Q: What does r²SCAN give for Ni9Sn2Sb (space group P4/mmm)?
A: The plasma frequency is 2.52 eV, the Fermi velocity vF (rms) is 3.12 ×10⁵ m/s, the ρ·λ is 25.3 ×10⁻¹⁶ Ω m², the minimum unscreened plasma frequency is 2.22 eV, the Drude plasma energy (maximum over directions) is 2.65 eV and the ρ × λ (best axis) is 22.7 ×10⁻¹⁶ Ω m².

Task: estimate the r²SCAN result for LaPtCuIn5 (space group Imm2).
Answer: plasma frequency 4.06 eV, Fermi velocity vF (rms) 6.63 ×10⁵ m/s, ρ·λ 21.0 ×10⁻¹⁶ Ω m², minimum unscreened plasma frequency 3.55 eV, Drude plasma energy (maximum over directions) 4.73 eV and ρ × λ (best axis) 16.2 ×10⁻¹⁶ Ω m²

Task: estimate the r²SCAN result for Ca2YAg9 (space group R-3m).
Answer: plasma frequency 4.56 eV, Fermi velocity vF (rms) 5.72 ×10⁵ m/s, ρ·λ 14.9 ×10⁻¹⁶ Ω m², minimum unscreened plasma frequency 4.13 eV, Drude plasma energy (maximum over directions) 5.33 eV and ρ × λ (best axis) 11.4 ×10⁻¹⁶ Ω m²

Q: What does r²SCAN give for CuFe2Se4 (space group Fd-3m)?
A: The plasma frequency is 2.47 eV, the Fermi velocity vF (rms) is 2.59 ×10⁵ m/s and the ρ·λ is 22.5 ×10⁻¹⁶ Ω m².